{"formula": "Zr substituting for Ru in amorphous Ru80P20", "case": "mean over sites", "xc": "DFT-r2SCAN", "remark": "a learned potential made the glass", "atoms-in-molecules (AIM) charge on Zr [e]": 1.63, "atomic volume of Zr from Bader analysis [Å^3]": 11.9, "m_Zr [Bohr magnetons]": 0, "nearest-neighbor distance of Zr [Å]": 2.64}
{"formula": "hexagonal La2O3", "case": "zirconium–nitrogen complex (Zr(La)–N(O)), charge -2, on the O site with 6 La at 2.73 Å, atom: Zr with 1 N at 2.09 Å and 4 O at 2.09 to 2.41 Å, part of the defect", "xc": "DFT-r2SCAN", "net Bader charge on Zr in the ground state [e]": 1.88}
{"formula": "hydroxylated wurtzite-phase ZnO(10-10) carrying 3.0 terminal and 3.0 bridging OH with 3.0 co-adsorbed H2O per nm²", "case": "Zr atom (in Cl3Zr; bonded to 3 Cl, and to 3 O of the surface) of the adsorbed product of the step O-H* + ZrCl4 → O-ZrCl3* + HCl, coverage 0.75 per nm²", "xc": "r2SCAN on r2SCAN+rVV10 geometries", "remark": "the product may have lower forms", "Zr Bader charge (ground state) [e]": 2.56}
{"formula": "hydroxylated monoclinic ZrO2(-111) surface (4.5 bridging OH/nm²)", "case": "surface Zr atom (bonded to 6 O; 1.8 Å below the adsorbate-free surface's top heavy atom) beside intact adsorbed Ta(NMe2)5, coverage 0.75 per nm²", "xc": "r2SCAN on r2SCAN+rVV10 geometries", "remark": "at best metastable, as a reacted form is lower; a bond of the surface opens; less sure, as electrons probably drifted into a level that the hole pulls down", "atoms-in-molecules (AIM) charge on Zr with the core vacancy present and its charge counted [e]": 2.57}
{"formula": "ZrHfO4", "sg": "Pc, No. 7", "case": "strontium–nitrogen complex (Sr(Hf)–N(O)), polar orthorhombic phase, Hf and Zr in alternate (001) planes, charge -1, on the O site with 2 Hf at 2.12 to 2.24 Å and 2 Zr at 2.15 to 2.26 Å", "xc": "DFT-r2SCAN", "Bader atomic charge at a single Zr site (distance to defect centre: 5.0 Å) [e]": 2.66}
{"formula": "TiSi2", "sg": "Cmcm, No. 63", "case": "zirconium diffusion via vacancies, on Ti's site, paired with a vacancy of Ti, axes a < c < b", "xc": "DFT-r2SCAN", "Bader charge on Zr at the saddle point [e]": 1.35, "μ(Zr) at the transition state [Bohr magnetons]": 0, "transition-state relaxation volume [Å^3]": 19.1, "shortest Zr-Si interatomic distance at the saddle point [Å]": 2.62, "shortest Zr-Ti interatomic distance at the saddle point [Å]": 3.33}
{"formula": "monoclinic Ga2O3", "case": "zirconium–nitrogen complex (Zr(Ga)–N(O)), charge 0, on the O site with 4 Ga at 1.87 to 2.07 Å and the Ga site with 6 O at 1.94 to 2.07 Å, atom: Zr with 5 O at 2.02 to 2.23 Å and 1 N at 2.11 Å, part of the defect", "xc": "DFT-r2SCAN", "net Bader charge on Zr in the ground state [e]": 2.63}
{"formula": "cubic Sc2O3", "case": "zirconium–aluminum complex (Zr(Sc)–Al(Sc)), charge -1, on the Sc site with 6 O at 2.12 Å and the Sc site with 6 O at 2.08 to 2.16 Å, atom: Zr with 6 O at 2.06 to 2.35 Å, part of the defect", "xc": "DFT-r2SCAN", "net Bader charge on Zr in the ground state [e]": 1.98}
{"formula": "RhSi", "sg": "Pnma, No. 62", "case": "zirconium diffusion via vacancies, on Rh's site, paired with a vacancy of Rh, axes b < a < c", "xc": "DFT-r2SCAN", "QTAIM charge of Zr in the ground-state configuration [e]": 1.64, "Zr magnetic moment in the lowest-energy configuration [Bohr magnetons]": 0, "ΔV_rel (ground state) [Å^3]": 2.8, "d_min(Zr-Si) in the lowest-energy configuration [Å]": 2.67, "d_min(Zr-Rh) in the lowest-energy configuration [Å]": 2.72}
{"formula": "single interstitial Zr atom in a-Ru70Ta30", "case": "relaxed from the largest voids, mean over sites", "xc": "DFT-r2SCAN", "remark": "a learned potential made the glass", "Q_B(Zr) at the TS of the lowest-E_a hop [e]": 1.43, "volume of the Bader basin of Zr at the easiest hop's saddle [Å^3]": 13.2, "magnetic moment of Zr at the saddle point of the lowest-barrier hop [Bohr magnetons]": 0, "d_NN(Zr) at the saddle point of the lowest-barrier hop [Å]": 2.54}
{"formula": "hydroxylated monoclinic HfO2(-111) surface (2.3 terminal OH/nm², 2.3 bridging OH/nm²)", "case": "Zr atom (in C7H11NZr; bonded to N and 5 C, and to 4 O of the surface) of the adsorbed product of the step O-H* + O-Zr(C5H5)(NMe2)2* → (O)2Zr(C5H5)(NMe2)* + HNMe2 (earlier: ZrCp(NMe2)3 binds at O-H and loses NMe2 as HNMe2), coverage 0.76 per nm²", "xc": "r2SCAN on r2SCAN+rVV10 geometries", "remark": "the product may have lower forms", "Zr Bader charge (ground state) [e]": 2.41, "atoms-in-molecules (AIM) charge on Zr with the core vacancy present and its charge counted [e]": 2.34, "adsorbate Bader electron gain in the core-hole state (overstates charge transfer)": 0.51}
{"formula": "hydroxylated α-Al2O3(0001) slab carrying 15.3 bridging OH groups per square nanometer of surface", "case": "Zr atom (bonded to 4 O, and to 3 O of the surface) of intact adsorbed Zr(OMe)4, coverage 0.73 per nm²", "xc": "r2SCAN on r2SCAN+rVV10 geometries", "Zr Bader charge (ground state) [e]": 2.66, "atoms-in-molecules (AIM) charge on Zr with the core vacancy present and its charge counted [e]": 2.70, "adsorbate Bader electron gain in the core-hole state (overstates charge transfer)": 0.25}